Computed values

| Compound | Space group | System | Theory | Remark | Result |
|---|---|---|---|---|---|
| gaseous Me2CO | - | name: acetone | G0W0@ωB97X-D3(BJ)//ωB97X-D3(BJ) | - | vertical ionization energy from occupied level 7 (counted from the HOMO, degenerate levels as one) 16.1 eV; vertical ionization energy from occupied level 8 (counted from the HOMO, degenerate levels as one) 16.1 eV; vertical ionization energy from occupied level 9 (counted from the HOMO, degenerate levels as one) 18.2 eV |
| OH-terminated amorphous InGaZnO4 (6.9 OH nm⁻²) | - | band of the O-H stretch of OH bonded to Ga (2 modes per cell) at the reacting site before the step O-H* + O-AlCl2* → (O)2AlCl* + HCl (earlier: AlCl3 monomer binds at O-H and loses Cl as HCl), lateral cell size 1.2 nm² | r²SCAN+rVV10 | not checked against measurements; one small patch, and a learned potential made the glass; other bonds also changed, which the equation doesn't show | infrared intensity per cell for polarization perpendicular to the surface 17 km/mol |
| orthorhombic Si2CN4 | Aea2, #41 | Ru-on-Si substitution (Ru_Si) | r²SCAN with HSE06 band edges | less sure for a partly filled d or f shell; the carriers may be the host's own; a charge may not be stable; the host's gap may be too narrow | (2−/−) charge transition level above the VBM 4.49 eV; (2−/−) charge transition level below the CBM 1.28 eV |
| Ge(110) with one H on each top Ge atom | - | etch step Br2(g) → Br (on a further H) + Br (on the site's own Ge and its neighbour Ge), with the surface's Ge-Ge (the named bond) and Ge-Ge and Ge-H parted, which frees HBr (the first reaction of Br2 near the Ge-Ge back bond of (*Ge)(*GeH)GeBr2; once the site has reacted with 1 HBr), lateral cell area of 1.36 nm² | r²SCAN+rVV10 | not checked against measurements | adsorption energy E_ads prior to reaction, with negative values for exothermic adsorption -0.49 eV; reaction energy ΔE_r from the isolated reactants to the product -0.81 eV |